Simulation summary

| compound | system | method | bond distance of the new Si-C bond in the product state [Å] |
|---|---|---|---|
| 4H-SiC(000-1) that is otherwise covered with H | reaction SiCl2(g) → SiCl2* (addition to dangling bonds; one Si atom bonds to the bare site) at a bare C atom, H on an adjacent C, 0.98 nm² surface cell | r²SCAN+rVV10 | 1.85 |